First-principles data

crystal; space group; system; functional; remark; result
cubic SrTiO3; Pm-3m; Mg on Sr's site; r2SCAN with HSE06 band edges; "the carriers may be the host's own; a charge may not be stable; the host's gap is unsure; the carriers probably lie mostly on the host's atoms"; "(0/2+) transition level above the valence band 0.69 eV; (0/2+) transition level below the conduction band 2.65 eV"
gallium nitride; -; Mg interstitial (Mg(i)), in the q = +2 charge state; PBEsol; -; "smallest eigenvalue of the on-site force-constant matrix of Mg 12.2 eV/Å²; middle eigenvalue of the on-site force-constant matrix of Mg 17.9 eV/Å²; largest eigenvalue of the on-site force-constant matrix of Mg 17.9 eV/Å²"